Relaxed structures from a DFT study of these cases:
- H2O adsorbed on a full inhibitor layer of 1-octanethiol (bound by OctSH → C8H17S* + ½ H2; 5.7 per nm²) on bare Ru(0001)
- the reaction C8H17S* + H2O → OctSH + OH* at a full inhibitor layer of 1-octanethiol (bound by OctSH → C8H17S* + ½ H2; 5.7 per nm²) on bare Ru(0001)

They can include metastable forms and reference structures, such as a clean host or a free molecule. Learned potentials proposed many of the starting structures, and made any amorphous part.

A slab (C64H137ORu100S8), relaxed in r2SCAN+rVV10 with the first 50 atoms held:
310
Lattice="13.485 0 0 -6.7425 11.6784 0 0 0 35" pbc="T T F"
Ru 0 1.557 6
Ru 2.697 1.557 6
Ru 5.394 1.557 6
Ru 8.091 1.557 6
Ru 10.788 1.557 6
Ru -1.348 3.893 6
Ru 1.348 3.893 6
Ru 4.045 3.893 6
Ru 6.742 3.893 6
Ru 9.44 3.893 6
Ru -2.697 6.228 6
Ru 0 6.228 6
Ru 2.697 6.228 6
Ru 5.394 6.228 6
Ru 8.091 6.228 6
Ru -4.045 8.564 6
Ru -1.348 8.564 6
Ru 1.348 8.564 6
Ru 4.045 8.564 6
Ru 6.742 8.564 6
Ru -5.394 10.9 6
Ru -2.697 10.9 6
Ru 0 10.9 6
Ru 2.697 10.9 6
Ru 5.394 10.9 6
Ru 1.348 0.779 8.126
Ru 4.045 0.779 8.126
Ru 6.742 0.779 8.126
Ru 9.44 0.779 8.126
Ru 12.136 0.779 8.126
Ru 0 3.114 8.126
Ru 2.697 3.114 8.126
Ru 5.394 3.114 8.126
Ru 8.091 3.114 8.126
Ru 10.788 3.114 8.126
Ru -1.348 5.45 8.126
Ru 1.348 5.45 8.126
Ru 4.045 5.45 8.126
Ru 6.742 5.45 8.126
Ru 9.44 5.45 8.126
Ru -2.697 7.786 8.126
Ru 0 7.786 8.126
Ru 2.697 7.786 8.126
Ru 5.394 7.786 8.126
Ru 8.091 7.786 8.126
Ru -4.045 10.121 8.126
Ru -1.348 10.121 8.126
Ru 1.348 10.121 8.126
Ru 4.045 10.121 8.126
Ru 6.742 10.121 8.126
Ru 0.002 1.537 10.247
Ru 5.391 1.549 10.243
Ru 2.699 1.554 10.237
Ru 8.088 1.556 10.234
Ru -1.354 3.897 10.244
Ru 4.048 3.901 10.231
Ru 9.44 3.89 10.234
Ru -2.692 6.22 10.243
Ru 0.001 6.217 10.231
Ru 2.692 6.228 10.235
Ru 8.1 6.226 10.244
Ru 4.039 8.57 10.245
Ru -5.391 10.888 10.248
Ru -0.011 10.895 10.239
Ru 5.387 10.898 10.225
Ru 10.789 1.553 10.25
Ru 1.355 3.9 10.253
Ru 6.759 3.894 10.253
Ru 5.389 6.241 10.259
Ru -4.044 8.572 10.265
Ru -1.356 8.577 10.269
Ru 1.359 8.562 10.252
Ru 6.739 8.563 10.26
Ru -2.698 10.882 10.285
Ru 2.702 10.896 10.269
Ru 1.388 0.792 12.316
Ru 4.084 0.763 12.319
Ru 6.747 0.8 12.286
Ru 9.447 0.763 12.325
Ru 12.121 0.801 12.303
Ru 0.001 3.08 12.299
Ru 2.701 3.139 12.297
Ru 5.384 3.127 12.295
Ru 8.11 3.127 12.319
Ru 10.794 3.11 12.315
Ru 1.389 5.436 12.324
Ru 4.072 5.418 12.298
Ru -1.329 5.452 12.307
Ru 6.725 5.474 12.32
Ru 9.457 5.468 12.29
Ru 8.091 7.737 12.325
Ru -2.694 7.764 12.329
Ru 0.008 7.764 12.289
Ru 2.728 7.798 12.315
Ru 5.408 7.798 12.321
Ru 1.281 10.108 12.31
Ru 4.048 10.135 12.334
Ru 6.762 10.136 12.306
Ru -4.065 10.096 12.365
Ru -1.287 10.129 12.358
S 8.038 1.559 14.041
S 2.735 1.661 14.024
S 0.016 6.173 14.048
S 12.106 2.34 14.113
S 5.42 4.678 14.109
S 9.428 6.916 14.148
S 3.863 8.694 14.132
O 0.008 10.102 14.084
S -5.55 10.412 14.279
H -0.042 9.211 14.462
H 2.232 9.97 15.348
H 10.119 4.958 15.377
H 8.359 5.146 15.373
H 7.496 8.269 15.381
H 12.77 0.52 15.52
C 9.305 5.668 15.542
H 4.185 6.233 15.462
H 11.016 0.784 15.557
C 11.988 1.278 15.629
C 2.804 9.078 15.615
H 6.83 0.327 15.661
C 7.272 1.326 15.701
H 6.469 2.07 15.731
H 3.677 4.551 15.727
H -1.063 4.838 15.694
C 4.542 5.217 15.65
H 2.112 8.234 15.687
C 7.354 9.317 15.653
H 6.279 9.51 15.707
C 2.166 1.815 15.762
H 1.698 2.802 15.81
C -0.552 5.802 15.768
H 1.396 1.046 15.874
H -1.294 6.579 15.969
H 4.06 2.37 16.635
H 3.707 0.648 16.697
H 1.152 4.879 16.702
H 1.2 6.633 16.724
H 9.018 0.704 16.78
C 8.252 1.487 16.844
C 3.257 1.642 16.799
H 8.775 2.448 16.758
H -0.417 2.684 16.838
C 0.53 5.773 16.832
H 6.245 5.887 16.766
H 4.234 10.144 16.816
C 12.143 2.097 16.893
H 5.949 4.159 16.885
C 5.45 5.137 16.861
C 9.374 6.336 16.898
C 3.61 9.244 16.886
H -4.406 9.314 16.941
C -5.43 9.705 16.944
H 11.319 2.817 16.965
H -3.21 6.959 16.959
H 8.527 7.018 17.009
H 4.302 8.399 16.995
H -5.333 10.798 16.984
H 10.197 4.629 17.935
H 12.974 0.479 18.049
H 8.446 4.754 18.041
H 2.057 10.198 18.046
C 12.176 1.228 18.145
C 9.373 5.344 18.058
H 4.172 6.315 18.144
H 2.048 8.448 18.133
C 2.713 9.322 18.119
H 6.942 0.479 18.227
H 11.237 0.665 18.224
C 7.536 1.402 18.187
C 2.654 1.818 18.189
H 3.894 4.587 18.242
C 4.686 5.344 18.164
C -0.109 5.788 18.22
H 7.144 8.163 18.168
C 7.31 9.249 18.194
H 6.31 9.7 18.199
H 1.819 1.115 18.304
H 6.812 2.225 18.258
H 2.208 2.82 18.258
H -0.862 4.99 18.28
H -0.66 6.731 18.337
H 4.074 0.625 19.287
C 3.621 1.623 19.348
H 4.448 2.341 19.27
H 9.108 2.341 19.325
H -0.14 2.58 19.343
H 1.359 4.657 19.322
H 6.352 6.045 19.338
H 1.664 6.383 19.302
H 9.146 0.586 19.361
C 8.469 1.451 19.389
C -1.095 2.042 19.413
H 6.119 4.307 19.388
C 5.58 5.265 19.394
C 0.864 5.635 19.381
C 9.509 6.055 19.399
H -3.039 6.627 19.405
C 3.499 9.369 19.422
H 4.13 10.268 19.439
H 11.611 2.814 19.48
H 8.704 6.796 19.493
H 4.194 8.519 19.453
H -4.444 9.177 19.474
C -5.446 9.625 19.477
H -5.288 10.712 19.492
H 10.27 4.382 20.523
H 13.134 0.417 20.613
H 8.529 4.583 20.629
C 9.477 5.137 20.611
H 1.982 8.449 20.639
H 1.934 10.201 20.649
H 7.027 0.603 20.743
H 2.09 1.07 20.75
C 12.37 1.204 20.682
C 7.711 1.461 20.71
C 2.919 1.789 20.689
H 7.07 2.352 20.747
H 2.451 2.782 20.724
H 4.029 4.63 20.74
C 4.811 5.4 20.7
C 0.162 5.772 20.727
H 4.282 6.363 20.713
H 7.137 8.121 20.726
C 7.297 9.209 20.738
C 2.619 9.343 20.665
H 6.295 9.656 20.736
H 11.405 0.686 20.756
H -0.655 5.039 20.781
H -0.316 6.76 20.781
H 9.218 0.526 21.931
H 4.291 0.627 21.874
C 8.608 1.439 21.94
C 3.818 1.617 21.903
C -0.887 2.021 21.946
H 4.638 2.347 21.862
H 9.316 2.276 21.893
H 0.097 2.506 21.897
H 6.222 4.329 21.923
H 1.549 4.605 21.892
C 5.688 5.289 21.939
C 1.071 5.593 21.935
C 9.648 5.895 21.922
H 6.466 6.064 21.909
H 1.891 6.323 21.893
H -2.876 6.426 21.91
H -1.624 2.834 21.987
H 8.874 6.671 21.994
H 4.111 8.5 21.967
H -4.457 9.166 22.021
C 3.42 9.354 21.96
C -5.466 9.599 22.02
H 4.057 10.249 21.988
H -5.325 10.689 22.037
H 10.345 4.224 23.075
H 13.222 0.368 23.168
C 12.502 1.194 23.221
C 7.823 1.51 23.243
C 3.06 1.78 23.215
H 7.217 2.425 23.243
H 2.575 2.764 23.223
H 8.615 4.485 23.169
C 9.58 5.006 23.155
C 4.902 5.407 23.237
H 4.358 6.359 23.24
H 1.908 8.429 23.176
C 2.555 9.314 23.213
H 1.881 10.179 23.213
H 7.107 0.681 23.279
H 11.51 0.729 23.269
H 2.246 1.046 23.252
H 4.134 4.625 23.262
H -0.479 4.993 23.292
C 0.328 5.735 23.257
H -0.162 6.716 23.288
H 7.159 8.077 23.265
C 7.28 9.168 23.279
H 6.265 9.581 23.26
C 3.945 1.632 24.443
H 4.751 2.371 24.435
H 4.408 0.642 24.474
H 9.288 0.555 24.525
C 8.711 1.482 24.479
C -0.737 2.012 24.481
H 9.423 2.312 24.467
H 0.261 2.457 24.468
H 6.32 4.363 24.507
H 1.72 4.596 24.47
C 5.777 5.312 24.479
C 1.229 5.573 24.473
C 9.771 5.776 24.453
H 6.522 6.112 24.496
H -2.735 6.263 24.477
H 2.016 6.332 24.484
H 4.026 8.42 24.534
C 3.377 9.3 24.494
H -1.459 2.829 24.564
H 9.013 6.557 24.557
H -4.485 9.186 24.6
C -5.499 9.593 24.559
H 4.023 10.18 24.555
H -5.417 10.682 24.617
H 9.698 5.125 25.326
H 12.664 1.401 25.382
H 8.127 1.556 25.399
H 3.38 1.765 25.368
H 5.187 5.385 25.395
H 0.667 5.658 25.405
H 2.744 9.288 25.383
H 7.452 9.252 25.448
